ordered Cs0.5Rb1.5Se [No. 115] | GGA-PBEsol | stiffness matrix element C13: 9.56 GPa | stiffness matrix element C33: 25.58 GPa | stiffness matrix element C44: 5.34 GPa | Poisson's ratio (Voigt–Reuss–Hill average): 0.314 | longitudinal wave speed c_L in a polycrystal: 2.587 km s⁻¹ | polycrystalline shear wave velocity: 1.347 km s⁻¹
Cd2ZnSeTe2 [I-4m2] | GGA-PBEsol | stiffness matrix element C13: 40.30 GPa | stiffness matrix element C33: 61.81 GPa | stiffness matrix element C44: 23.66 GPa | Poisson's ratio (Voigt–Reuss–Hill average): 0.337 | longitudinal wave speed c_L in a polycrystal: 3.499 km s⁻¹ | polycrystalline shear wave velocity: 1.734 km s⁻¹
Sr2CaO3 [No. 164] | GGA-PBEsol | stiffness matrix element C13: 59.68 GPa | stiffness matrix element C33: 183.0 GPa | stiffness matrix element C44: 68.71 GPa | Poisson's ratio (Voigt–Reuss–Hill average): 0.236 | longitudinal wave speed c_L in a polycrystal: 6.327 km s⁻¹ | polycrystalline shear wave velocity: 3.720 km s⁻¹
CoGa2 [No. 123] | GGA-PBEsol | stiffness matrix element C13: 86.43 GPa | stiffness matrix element C33: 308.8 GPa | stiffness matrix element C44: 65.44 GPa | orientationally averaged unscreened plasma frequency: 5.896 eV | bare in-plane plasma frequency ω_p,ab: 6.421 eV | c-axis unscreened plasma energy: 4.672 eV